Calculated properties

crystal  symmetry  system  theory  result
Mg$_{13}$GeO$_{12}$  R$\bar{3}$m  -  DFT (r2SCAN)  minimum plasma energy over polarizations 0.01 eV; E$_p$,mid/E$_p$,max of the three principal plasma energies 1; total solar absorptance of a smooth, flat surface 63 %; visible light transmittance of a film 200 nm thick 9 %; −ε$_1$/ε$_2$ at 555 nm 0.00; reflectivity R(λ = 555 nm) 25 %
BaSF  P4/nmm  -  DFT (r2SCAN)  minimum plasma energy over polarizations 0.06 eV; E$_p$,mid/E$_p$,max of the three principal plasma energies 1; total solar absorptance of a smooth, flat surface 37 %; visible light transmittance of a film 10 nm thick 96 %; −ε$_1$/ε$_2$ at 633 nm 6.28; reflectivity R(λ = 633 nm) 66 %
Ca4YO5  I4/m  -  DFT (r2SCAN)  minimum plasma energy over polarizations 3.56 eV; E$_p$,mid/E$_p$,max of the three principal plasma energies 0.92; total solar absorptance of a smooth, flat surface 48 %; visible light transmittance of a film 10 nm thick 97 %; −ε$_1$/ε$_2$ at 633 nm 0.70; reflectivity R(λ = 633 nm) 42 %
rock-salt SiC  Fm-3m  wavelength: 633, thickness: 10  DFT (r2SCAN)  minimum plasma energy over polarizations 2.77 eV; E$_p$,mid/E$_p$,max of the three principal plasma energies 1; width of the transparency window above the lowest plasmon 2.56 eV; reflectivity R(λ = 633 nm) 24 %; −ε$_1$/ε$_2$ at 633 nm 0.00; color coordinate L* 58
HfNb2S9  P21/m  wavelength: 633, thickness: 10  DFT (r2SCAN)  minimum plasma energy over polarizations 0.67 eV; E$_p$,mid/E$_p$,max of the three principal plasma energies 0.42; reflectivity R(λ = 633 nm) 32 %; −ε$_1$/ε$_2$ at 633 nm 0.00; color coordinate L* 62; a* (CIE 1976 L*a*b*) 2
Sc2NaS3  P-3m1  -  r2SCAN+rVV10  minimum plasma energy over polarizations 0.91 eV; E$_p$,mid/E$_p$,max of the three principal plasma energies 1; total solar absorptance of a smooth, flat surface 66 %; visible light transmittance of a film 10 nm thick 88 %; −ε$_1$/ε$_2$ at 633 nm 0.00; reflectivity R(λ = 633 nm) 8 %
Bi$_7$Ga$_2$O$_{11}$  Aem2  wavelength: 555, thickness: 200  DFT (r2SCAN)  minimum plasma energy over polarizations 0.02 eV; E$_p$,mid/E$_p$,max of the three principal plasma energies 1; width of the transparency window above the lowest plasmon 0.09 eV; reflectivity R(λ = 555 nm) 23 %; −ε$_1$/ε$_2$ at 555 nm 0.00; color coordinate L* 55
Sc$_4$SbTeBr$_4$  P2/m  -  DFT (r2SCAN)  minimum plasma energy over polarizations 0.40 eV; E$_p$,mid/E$_p$,max of the three principal plasma energies 0.97; total solar absorptance of a smooth, flat surface 65 %; visible light transmittance of a film 200 nm thick 6 %; −ε$_1$/ε$_2$ at 555 nm 0.00; reflectivity R(λ = 555 nm) 16 %
C$_{20}$H$_{56}$Br  Cmm2  -  DFT (r2SCAN)  minimum plasma energy over polarizations 0.00 eV; E$_p$,mid/E$_p$,max of the three principal plasma energies 0.40; total solar absorptance of a smooth, flat surface 76 %; visible light transmittance of a film 10 nm thick 99 %; −ε$_1$/ε$_2$ at 633 nm 0.00; reflectivity R(λ = 633 nm) 26 %
CrSi2-type TaGe$_2$  -  wavelength: 633, thickness: 10  DFT (r2SCAN)  minimum plasma energy over polarizations 3.79 eV; E$_p$,mid/E$_p$,max of the three principal plasma energies 0.97; reflectivity R(λ = 633 nm) 55 %; −ε$_1$/ε$_2$ at 633 nm 0.00; color coordinate L* 80; a* (CIE 1976 L*a*b*) -2
Ta$_2$O$_3$F$_3$  R$\bar{3}$m  wavelength: 633, thickness: 10  DFT (r2SCAN)  minimum plasma energy over polarizations 2.97 eV; E$_p$,mid/E$_p$,max of the three principal plasma energies 1; width of the transparency window above the lowest plasmon 2.61 eV; reflectivity R(λ = 633 nm) 46 %; −ε$_1$/ε$_2$ at 633 nm 0.19; color coordinate L* 38
LiPo$_4$Te$_3$  Immm  -  DFT (r2SCAN)  minimum plasma energy over polarizations 6.49 eV; E$_p$,mid/E$_p$,max of the three principal plasma energies 0.95; total solar absorptance of a smooth, flat surface 12 %; visible light transmittance of a film 10 nm thick 28 %; −ε$_1$/ε$_2$ at 633 nm 2.44; reflectivity R(λ = 633 nm) 89 %
PtAuTe$_4$  P$\bar{3}$m1  wavelength: 633, thickness: 10  r2SCAN+D4  minimum plasma energy over polarizations 3.39 eV; E$_p$,mid/E$_p$,max of the three principal plasma energies 1; reflectivity R(λ = 633 nm) 81 %; −ε$_1$/ε$_2$ at 633 nm 1.38; color coordinate L* 91; a* (CIE 1976 L*a*b*) -1
Li$_3$CaHf$_{12}$N$_{16}$  Im$\bar{3}$m  -  DFT (r2SCAN)  minimum plasma energy over polarizations 5.52 eV; E$_p$,mid/E$_p$,max of the three principal plasma energies 1; total solar absorptance of a smooth, flat surface 43 %; visible light transmittance of a film 10 nm thick 84 %; −ε$_1$/ε$_2$ at 633 nm 0.00; reflectivity R(λ = 633 nm) 13 %
K$_2$HfTe$_2$Cl  P$\bar{3}$m1  wavelength: 555, thickness: 200  DFT (PBEsol)  minimum plasma energy over polarizations 0.16 eV; E$_p$,mid/E$_p$,max of the three principal plasma energies 1; width of the transparency window above the lowest plasmon 0.00 eV; reflectivity R(λ = 555 nm) 16 %; −ε$_1$/ε$_2$ at 555 nm 0.00; color coordinate L* 49
Mg$_3$Zr$_9$C$_2$N$_{10}$  P$\bar{3}$m1  wavelength: 555, thickness: 200  DFT (PBEsol)  minimum plasma energy over polarizations 4.60 eV; E$_p$,mid/E$_p$,max of the three principal plasma energies 1; reflectivity R(λ = 555 nm) 13 %; −ε$_1$/ε$_2$ at 555 nm 0.00; color coordinate L* 44; a* (CIE 1976 L*a*b*) 4
MnAl$_3$N$_4$  P$\bar{4}$3m  -  DFT (r2SCAN)  minimum plasma energy over polarizations 2.34 eV; E$_p$,mid/E$_p$,max of the three principal plasma energies 1; total solar absorptance of a smooth, flat surface 74 %; visible light transmittance of a film 200 nm thick 46 %; −ε$_1$/ε$_2$ at 555 nm 0.00; reflectivity R(λ = 555 nm) 7 %
Mg$_4$Pt$_4$GeSb$_3$  P$\bar{4}$3m  -  r2SCAN+rVV10  minimum plasma energy over polarizations 4.77 eV; E$_p$,mid/E$_p$,max of the three principal plasma energies 1; total solar absorptance of a smooth, flat surface 33 %; visible light transmittance of a film 10 nm thick 75 %; −ε$_1$/ε$_2$ at 633 nm 2.26; reflectivity R(λ = 633 nm) 76 %
In$_3$SnO$_6$  R$\bar{3}$  -  DFT (r2SCAN)  minimum plasma energy over polarizations 3.46 eV; E$_p$,mid/E$_p$,max of the three principal plasma energies 1; total solar absorptance of a smooth, flat surface 55 %; visible light transmittance of a film 10 nm thick 98 %; −ε$_1$/ε$_2$ at 633 nm 0.00; reflectivity R(λ = 633 nm) 3 %
KBaBi$_2$O$_6$  Fm$\bar{3}$m  -  DFT (r2SCAN)  minimum plasma energy over polarizations 3.97 eV; E$_p$,mid/E$_p$,max of the three principal plasma energies 1; total solar absorptance of a smooth, flat surface 56 %; visible light transmittance of a film 10 nm thick 84 %; −ε$_1$/ε$_2$ at 633 nm 0.00; reflectivity R(λ = 633 nm) 5 %
Sc$_{19}$Zr$_8$N$_{26}$  Fm$\bar{3}$m  -  DFT (r2SCAN)  minimum plasma energy over polarizations 4.37 eV; E$_p$,mid/E$_p$,max of the three principal plasma energies 1; total solar absorptance of a smooth, flat surface 46 %; visible light transmittance of a film 200 nm thick 6 %; −ε$_1$/ε$_2$ at 555 nm 0.00; reflectivity R(λ = 555 nm) 10 %
Ti$_4$Si$_2$N$_7$  P$\bar{3}$m1  -  DFT (r2SCAN)  minimum plasma energy over polarizations 0.14 eV; E$_p$,mid/E$_p$,max of the three principal plasma energies 1; total solar absorptance of a smooth, flat surface 45 %; visible light transmittance of a film 200 nm thick 9 %; −ε$_1$/ε$_2$ at 555 nm 0.00; reflectivity R(λ = 555 nm) 7 %